Simulation summary

| Compound | Symmetry | Functional | Remark | ω_max(Γ) [cm⁻¹] |
|---|---|---|---|---|
| CrTmTeO6 | P-31c, No. 163 | r²SCAN+U | without LO-TO splitting | 749 |